Crystal	System	Theory	Remark	Result
α-cristobalite SiO2(101) with 4.9 single silanols per nm²	Nb atom (bonded to 5 O, and to O of the surface) of intact adsorbed Nb(OEt)5, coverage 0.61 per nm²	HSE06 ΔSCF on r2SCAN+rVV10 geometries	its lab check passed, but had no case like this; its calibration, in a metal, may not carry over; less sure for a transition metal in a compound	Nb 3d5/2 XPS peak position on a binding-energy scale zeroed at the adsorbate-free surface's vacuum level and calibrated with one measured line 212.31 eV
bare (110) face of RuAl	Nb atom (bonded to 5 Cl, and to Al of the surface) of intact adsorbed NbCl5, coverage 1.00 per nm²	r2SCAN ΔSCF on r2SCAN+rVV10 geometries	its lab check passed, but had no case like this; its calibration, in a metal, may not carry over; at best metastable, as a reacted form is lower; less sure for a transition metal in a compound	Nb 3d5/2 XPS peak position on a Fermi-referenced binding-energy scale calibrated with one measured line 204.74 eV